According to r²SCAN+rVV10, ThIBr3 (No. 12) has a nearest neighbours (Th–Br) of 2.72 Å and a nearest neighbours (Th–I) of 3.14 Å.